Computed values

## N_O in a-InGaZnO$_4$ (cooling rate 3 K/ps), charge +1, as N bonded to an O, with O bonded to Ga at 1.93 Å, and N bonded to Ga at 1.96 Å, Zn at 1.97 Å, In at 2.14 Å
DFT-r2SCAN results
remark: a learned potential made the glass
d_O-N: 1.509 angstrom
wavenumber of the highest harmonic normal mode of the defect in a frozen host: 776 1/cm
Bader partial charge on that oxygen: -0.85 e
Bader partial charge on that nitrogen: -0.88 e

## nitrogen substituting for oxygen in amorphous indium gallium zinc oxide (In:Ga:Zn = 5:1:6), charge +1, as N bonded to an O, with O bonded to In at 2.16 Å, Zn at 2.20 Å, and N bonded to Ga at 1.94 Å, In at 2.21 Å, In at 2.32 Å
DFT-r2SCAN results
remark: a learned potential made the glass
d_O-N: 1.475 angstrom
wavenumber of the highest harmonic normal mode of the defect in a frozen host: 819 1/cm
Bader partial charge on that oxygen: -0.88 e
Bader partial charge on that nitrogen: -0.83 e

## nitrogen substituting for oxygen in amorphous indium gallium zinc oxide (In:Ga:Zn = 2:1:2), charge +1, as N bonded to an O, with O bonded to Zn at 2.19 Å, In at 2.24 Å, and N bonded to Ga at 1.92 Å, In at 2.13 Å, In at 2.21 Å
DFT-r2SCAN results
remark: a learned potential made the glass
d_O-N: 1.520 angstrom
wavenumber of the highest harmonic normal mode of the defect in a frozen host: 752 1/cm
Bader partial charge on that oxygen: -0.86 e
Bader partial charge on that nitrogen: -0.89 e

## nitrogen substituting for oxygen in amorphous indium gallium zinc oxide (In:Ga:Zn = 2:1:1), charge +1, as N bonded to an O, with O bonded to Zn at 2.04 Å, In at 2.05 Å, and N bonded to Ga at 1.92 Å, In at 2.13 Å, Zn at 2.20 Å
DFT-r2SCAN results
remark: a learned potential made the glass
d_O-N: 1.512 angstrom
wavenumber of the highest harmonic normal mode of the defect in a frozen host: 795 1/cm
Bader partial charge on that oxygen: -0.90 e
Bader partial charge on that nitrogen: -0.87 e

## N-for-O substitution in amorphous In-Zn oxide with 1 In to every 1 Zn, charge +1, as N bonded to an O, with O bonded to In at 2.13 Å, In at 2.20 Å, In at 2.29 Å, and N bonded to In at 2.08 Å, In at 2.19 Å, In at 2.21 Å
DFT-r2SCAN results
remark: a learned potential made the glass
d_O-N: 1.568 angstrom
wavenumber of the highest harmonic normal mode of the defect in a frozen host: 762 1/cm
Bader partial charge on that oxygen: -0.92 e
Bader partial charge on that nitrogen: -0.92 e

## nitrogen substituting for oxygen in amorphous indium gallium zinc oxide (In:Ga:Zn = 3:1:2), charge +1, as N bonded to an O, with O bonded to In at 2.19 Å, Zn at 2.29 Å, and N bonded to In at 2.15 Å, In at 2.19 Å, In at 2.28 Å
DFT-r2SCAN results
remark: a learned potential made the glass
d_O-N: 1.511 angstrom
wavenumber of the highest harmonic normal mode of the defect in a frozen host: 763 1/cm
Bader partial charge on that oxygen: -0.87 e
Bader partial charge on that nitrogen: -0.87 e